{"compound": "[Co(H₃SiO₄)(OH)(H₂O)₄]+ in water", "system": "octahedral, singlet, ligand bound by 1 O, protonated at O ×3; ligand, in any protonation state: silicate", "method": "B3LYP-D4/C-PCM with no outer waters", "d(Co–O_ligand) [Å]": 1.870, "Co–OH distance [Å]": 1.857, "shortest Co–OH2 bond length [Å]": 1.934, "longest Co–OH2 bond length [Å]": 1.983}